{"formula": "NiPt6Ru", "sg": "P4/mmm, tetragonal", "case": "fixed RuIr6Ni cell", "xc": "r2SCAN", "mean nearest-neighbor separation [angstrom]": 2.675, "mean Pt-site bond distance (CN = 12) [angstrom]": 2.688}
{"formula": "Cu3Co4", "sg": "I4/mmm, tetragonal", "case": "-3% strain along [100], no Poisson relaxation", "xc": "PBEsol", "mean nearest-neighbor separation [angstrom]": 2.389, "minimum first-shell distance around Cu [angstrom]": 2.428, "maximum distance from Cu to its first-shell neighbors [angstrom]": 2.503}
{"formula": "kesterite CZGeS", "case": "-3% strain along [110], no Poisson relaxation", "xc": "r2SCAN", "mean nearest-neighbor separation [angstrom]": 2.251, "minimum first-shell distance around Cu [angstrom]": 2.257, "maximum distance from Cu to its first-shell neighbors [angstrom]": 2.282}
{"formula": "Al4NiPtRu2", "sg": "P4mm, tetragonal", "case": "fixed Ru2CoNiAl4 cell", "xc": "r2SCAN", "mean nearest-neighbor separation [angstrom]": 2.490, "mean Pt-site bond distance (CN = 14) [angstrom]": 2.739}
{"formula": "stannous telluride (SnTe)", "sg": "Pnma, orthorhombic", "case": "(100) biaxial strain, ε_∥ = +2.4%, ε_⊥ = 0", "xc": "r2SCAN+rVV10", "mean nearest-neighbor separation [angstrom]": 2.953, "minimum first-shell distance around Te [angstrom]": 2.953, "maximum distance from Te to its first-shell neighbors [angstrom]": 3.006}
{"formula": "CdZn5Se4Te2", "sg": "P31m", "case": "+1.6% biaxial strain in the (0001) plane, other dimensions held", "xc": "HSE06", "mean nearest-neighbor separation [angstrom]": 2.542, "minimum first-shell distance around Se [angstrom]": 2.491, "maximum distance from Se to its first-shell neighbors [angstrom]": 2.706}
{"formula": "1T-hafnium(IV) selenide", "case": "[11-20], [1-100] shear strain component = +3.38%", "xc": "HSE06+D3", "mean nearest-neighbor separation [angstrom]": 2.646, "minimum first-shell distance around Hf [angstrom]": 2.646, "maximum distance from Hf to its first-shell neighbors [angstrom]": 2.675}
{"formula": "GeC", "sg": "P3m1", "case": "on the lattice of SiC", "xc": "HSE06", "mean nearest-neighbor separation [angstrom]": 1.882, "mean Ge-site bond distance (CN = 4) [angstrom]": 1.883}
{"formula": "CoFe3Ta2", "sg": "R-3m, rhombohedral", "case": "120-degree spin ordering", "xc": "PBEsol", "mean nearest-neighbor separation [angstrom]": 2.484}
{"formula": "sodium hexafluorohafnate(IV) (Na2HfF6)", "sg": "P-31m, trigonal", "xc": "PBEsol", "remark": "doubtful", "mean nearest-neighbor separation [angstrom]": 2.065, "mean Hf-site bond distance (CN = 6) [angstrom]": 1.998}
{"formula": "SrB2PbO6", "sg": "R-3, rhombohedral", "case": "(0001) biaxial strain, ε_∥ = +3%, ε_⊥ = 0", "xc": "HSE06", "mean nearest-neighbor separation [angstrom]": 1.591, "minimum first-shell distance around O [angstrom]": 1.386, "maximum distance from O to its first-shell neighbors [angstrom]": 1.386}
{"formula": "Al7P2AsSb4", "sg": "R3m, rhombohedral", "case": "fixed Ga7P2AsSb4 cell", "xc": "r2SCAN", "mean nearest-neighbor separation [angstrom]": 2.488, "mean Al-site bond distance (CN = 4) [angstrom]": 2.551}
{"formula": "rhombohedral elemental sulfur", "case": "(11-20) biaxial strain, ε_∥ = -2.25%, ε_⊥ = 0", "xc": "HSE06+D3", "mean nearest-neighbor separation [angstrom]": 2.043, "minimum first-shell distance around S [angstrom]": 2.043, "maximum distance from S to its first-shell neighbors [angstrom]": 2.044}
{"formula": "1T-zirconium(IV) telluride", "case": "[11-20], [1-100] shear strain component = +3.6%", "xc": "r2SCAN+D3(BJ)", "mean nearest-neighbor separation [angstrom]": 2.888, "minimum first-shell distance around Zr [angstrom]": 2.888, "maximum distance from Zr to its first-shell neighbors [angstrom]": 2.917}
{"formula": "MnP-type molybdenum monoarsenide", "case": "[001], [010] shear strain component = +4.5%", "xc": "r2SCAN", "mean nearest-neighbor separation [angstrom]": 2.537, "minimum first-shell distance around Mo [angstrom]": 2.537, "maximum distance from Mo to its first-shell neighbors [angstrom]": 2.687}
{"formula": "CdSnPbSe3", "sg": "I4mm, tetragonal", "case": "fixed PbSnZnSe3 cell", "xc": "r2SCAN", "mean nearest-neighbor separation [angstrom]": 2.760, "mean Cd-site bond distance (CN = 2) [angstrom]": 2.719}
{"formula": "Al2Ge2TeSe", "sg": "P2/m", "case": "on the lattice of Al2Si2TeSe", "xc": "r2SCAN+rVV10", "mean nearest-neighbor separation [angstrom]": 2.463, "mean Ge-site bond distance (CN = 4) [angstrom]": 2.422}
{"formula": "Au5Si", "sg": "C2/m, monoclinic", "xc": "r2SCAN", "remark": "doubtful", "mean nearest-neighbor separation [angstrom]": 2.529, "b [angstrom]": 4.176}
{"formula": "Al6NiCo5", "sg": "Cmmm, orthorhombic", "case": "fixed Ru5NiAl6 cell", "xc": "r2SCAN", "mean nearest-neighbor separation [angstrom]": 2.551, "mean Co-site bond distance (CN = 8) [angstrom]": 2.563}
{"formula": "AuBGeS4", "sg": "I-4, tetragonal", "case": "fixed AgBGeS4 cell", "xc": "PBEsol", "mean nearest-neighbor separation [angstrom]": 2.050, "mean Au-site bond distance (CN = 4) [angstrom]": 2.453}
{"formula": "LiIrNiGa", "sg": "F-43m", "xc": "PBEsol", "mean nearest-neighbor separation [angstrom]": 2.508, "unit-cell edge length a [angstrom]": 5.791, "mean Li-site bond distance (CN = 8) [angstrom]": 2.508}
{"formula": "VRb2F4", "sg": "I4/mmm, tetragonal", "case": "uud state", "xc": "PBEsol", "mean nearest-neighbor separation [angstrom]": 2.274}
{"formula": "SnCoCuAg", "sg": "Pmmm, orthorhombic", "case": "[010], [100] shear strain component = +3%", "xc": "r2SCAN", "mean nearest-neighbor separation [angstrom]": 2.605, "minimum first-shell distance around Cu [angstrom]": 2.605, "maximum distance from Cu to its first-shell neighbors [angstrom]": 2.906}
{"formula": "NiVLu2O6", "sg": "R-3, rhombohedral", "case": "fixed La2VNiO6 cell", "xc": "r2SCAN", "mean nearest-neighbor separation [angstrom]": 2.025, "mean Lu-site bond distance (CN = 3) [angstrom]": 2.213}